{"formula": "NiCr3O6", "sg": "R-3, No. 148", "xc": "r2SCAN+U", "net moment [μB/atom]": 1.0}
{"formula": "PdGa2Se4", "sg": "I4/m, No. 87", "xc": "r2SCAN+rVV10", "net moment [μB/atom]": 0.0}
{"formula": "AlGeSe", "sg": "P6_3mc, No. 186", "xc": "r2SCAN+rVV10", "net moment [μB/atom]": 0.0}
{"formula": "ordered In0.4Ga0.6N", "sg": "P2_1, No. 4", "xc": "r²SCAN", "net moment [μB/atom]": 0.0}
{"formula": "MgHg2As2", "sg": "P4_2/nmc, No. 137", "xc": "r2SCAN+rVV10", "net moment [μB/atom]": 0.0}
{"formula": "Fe2Ni", "sg": "Pnma, No. 62", "xc": "r²SCAN", "net moment [μB/atom]": 2.1}
{"formula": "AlGe4", "sg": "Cmcm, No. 63", "xc": "r²SCAN", "net moment [μB/atom]": 0.0}
{"formula": "AlTa3N6", "sg": "P2_1/c, No. 14", "xc": "r²SCAN", "net moment [μB/atom]": 0.0}
{"formula": "CuBO2", "sg": "I-42d, No. 122", "xc": "r²SCAN", "net moment [μB/atom]": 0.0}
{"formula": "NiSb3O6", "sg": "P-1, No. 2", "xc": "r2SCAN+U+rVV10", "remark": "the magnetic order is undecided", "net moment [μB/atom]": 0.1}
{"formula": "CuMg4V2O10", "sg": "P1", "xc": "HSE", "net moment [μB/atom]": 0.0}
{"formula": "Ti5O8", "sg": "R3, No. 146", "xc": "r2SCAN+U", "remark": "the magnetic order is undecided", "net moment [μB/atom]": 0.0}
{"formula": "SrCrSnAs2", "sg": "R3m, No. 160", "xc": "r²SCAN", "net moment [μB/atom]": 0.8}
{"formula": "ordered Hg0.4Cd0.6Se", "sg": "P3m1, No. 156", "xc": "r2SCAN+rVV10", "net moment [μB/atom]": 0.0}
{"formula": "NaBaTaReO6", "sg": "F-43m, No. 216", "xc": "r²SCAN", "net moment [μB/atom]": 0.0}
{"formula": "LaCu3O2(CO3)", "sg": "R3m, No. 160", "xc": "r2SCAN+rVV10", "net moment [μB/atom]": 0.0}
{"formula": "Pb3ZrO5", "sg": "P21/m", "xc": "r2SCAN+rVV10", "net moment [μB/atom]": 0.0}
{"formula": "TmB18C3", "sg": "Imma, No. 74", "xc": "r²SCAN", "remark": "4f moments left out", "net moment [μB/atom]": 0.0}
{"formula": "YIn2N3", "sg": "Pnma, No. 62", "xc": "r²SCAN", "net moment [μB/atom]": 0.0}
{"formula": "Mg2VSe4F", "sg": "Pm, No. 6", "xc": "r2SCAN+rVV10", "remark": "the magnetic order is undecided", "net moment [μB/atom]": 0.1}
{"formula": "YIn3O3", "sg": "P3, No. 143", "xc": "r²SCAN", "net moment [μB/atom]": 0.0}
{"formula": "Ni3GeS5", "sg": "P2_12_12_1, No. 19", "xc": "r2SCAN+rVV10", "net moment [μB/atom]": 0.0}
{"formula": "Lu2Fe4GeSiC2", "sg": "Amm2, No. 38", "xc": "r²SCAN", "net moment [μB/atom]": 0.0}
{"formula": "ZnPdScF7", "sg": "P1, No. 1", "xc": "r²SCAN", "net moment [μB/atom]": 0.0}
{"formula": "Mg2SnMoSe6", "sg": "P-1, No. 2", "xc": "r2SCAN+rVV10", "net moment [μB/atom]": 0.0}
{"formula": "NiPd2O3", "sg": "Cm, No. 8", "xc": "r2SCAN+U", "net moment [μB/atom]": 0.0}
{"formula": "CoSnSi2", "sg": "P4/mbm, No. 127", "xc": "r²SCAN", "remark": "the magnetic order is undecided", "net moment [μB/atom]": 0.0}
{"formula": "SrMoO2", "sg": "P4/mmm, No. 123", "xc": "r2SCAN+U", "net moment [μB/atom]": 0.0}
{"formula": "InI2", "sg": "Pnna", "xc": "HSEsol", "net moment [μB/atom]": 0.0}
{"formula": "Ba2TiSiP4", "sg": "C2/c, No. 15", "xc": "r²SCAN", "net moment [μB/atom]": 0.0}
{"formula": "α-trimagnesium diantimonide", "xc": "r2SCANh", "net moment [μB/atom]": 0.0}
{"formula": "Pb2F3", "sg": "Im-3m", "xc": "r2SCAN+rVV10", "remark": "the magnetic order is undecided", "net moment [μB/atom]": 0.0}